Simulation summary

When the etch step (*O)3Si(CH3) + HCl(g) → (*O)3SiCl + CH4(g) (HCl replacing CH3) on amorphous SiO2 with 4.1 Si-CH3 per nm² (at the Si that starts bonded to O at 1.61, O at 1.64, O at 1.66 and C at 1.84 Å, whose 1.84 Å bond breaks, 1.45 nm² cell) is calculated with r2SCAN+rVV10 (remark: one patch of a glass that a learned potential made; one site of one small amorphous model), the zero-point correction to the activation barrier (from the adsorbed state) is -0.03 eV, the zero-point correction to the transition-state energy (relative to the separated reactants) is 0.02 eV and the zero-point correction to the adsorption energy before reaction is 0.04 eV.
We ran r2SCAN+rVV10 on the etch step (*Si)(*SiH)SiF2 + H2O(g) → (*Si)SiF2(OH) + *SiH2 (H2O breaking the Si-Si chain bond; once the site has reacted with 1 HF) on Si(110), with one H on each top Si atom (1.25 nm² cell) and found that its zero-point correction to the activation barrier (from the adsorbed state) is -0.11 eV, its zero-point correction to the transition-state energy (relative to the separated reactants) is -0.05 eV, its zero-point correction to the adsorption energy before reaction is 0.06 eV and its zero-point correction to the reaction energy (from the separated reactants to the product) is 0.03 eV.